Simulation summary

Within HISS, the V_S^0 defect (3-fold site) in Mn4GeS8 in R-3m (26-atom supercell) is found to have a net spin moment of the cell of 30.07 μB and a largest spin moment on one atom of 4.426 μB.
The As_O defect in cubic Y2O3 in Ia-3 (substitution level 1/24) was studied in r²SCAN, where its net spin moment of the cell equals 1 μB and its largest spin moment on one atom equals 0.312 μB.
Te substituting for Ta in Ta2VO6 in P42/mnm (1 in 8) was studied in mTASK (remark: not the ground state), where its net spin moment of the cell equals 11 μB and its largest spin moment on one atom equals 2.568 μB.
Within WC, the Zn_Si defect in beta-cristobalite SiO2 in I-42d (substitution level 1/8) is found to have a net spin moment of the cell of 2 μB and a largest spin moment on one atom of 0.237 μB.
Within WC, the Al_Zn defect in TiZnSiO5 in Cc (substitution level 1/4) is found to have a net spin moment of the cell of 1 μB and a largest spin moment on one atom of 0.675 μB.
The V_Cr^0 defect (site 3 of 3) in Cr5CsSe8 in C2/m (28-atom supercell) was studied in r²SCAN, where its net spin moment of the cell equals 24 μB and its largest spin moment on one atom equals 3.148 μB.
The C_N defect (next to 3 Al and 1 Ga) in Al2Ga3In2N7 in Cm (substitution level 1/21) was studied in PBEsol, where its net spin moment of the cell equals 0.999 μB and its largest spin moment on one atom equals 0.343 μB.
Within LDA, the Cu_Mg defect in AgMgCl3 in P-31m (substitution level 1/6) is found to have a net spin moment of the cell of 1 μB and a largest spin moment on one atom of 0.427 μB.
The Ba_La^0 defect in RuLa2BaO6 in R-3 (40-atom supercell) was studied in vdW-DF2, where its net spin moment of the cell equals 9 μB and its largest spin moment on one atom equals 1.825 μB.
The V_Bi^0 defect in BiAlSr2O6 in P2_1/c (40-atom supercell) was studied in r2SCAN+D3(BJ)-ATM, where its net spin moment of the cell equals 5 μB and its largest spin moment on one atom equals 0.683 μB.
A neutral Ge vacancy in α-cristobalite GeO2 in P41212 (24-atom cell) was studied in optB88-vdW, where its net spin moment of the cell equals 4 μB and its largest spin moment on one atom equals 0.923 μB.
The Sc_Y defect (15-fold site) in Co12Y2P7 in P-6 (substitution level 1/4) was studied in r2SCAN+rVV10 (remark: doubtful: the cells may differ in a second way, such as a distortion that only some of them made, so their differences needn't come from the stated change), where its net spin moment of the cell equals 14.26 μB.
Bi substituting for Zr in monoclinic ZrO2 in P21/c (1 in 16) was studied in PBEsol, where its net spin moment of the cell equals 1 μB and its largest spin moment on one atom equals 0.146 μB.
Within HSE06, Ti-site vanadium in RhTi2Sr3O9 in P-3m1 (substitution level 1/6) is found to have a net spin moment of the cell of 2 μB and a largest spin moment on one atom of 0.432 μB.
Within r²SCAN, Te substituting for Br (next to 2 Lu) in a sheet of LuScS2Br2 (1 in 12) is found to have a net spin moment of the cell of 1 μB and a largest spin moment on one atom of 0.621 μB.
Within r²SCAN, the La_Ba defect (5-fold site) in Ba2OFAt in C2/m (substitution level 1/12) (remark: doubtful: the k-mesh, or the interpolation on it, may be too coarse) is found to have a net spin moment of the cell of 0.926 μB.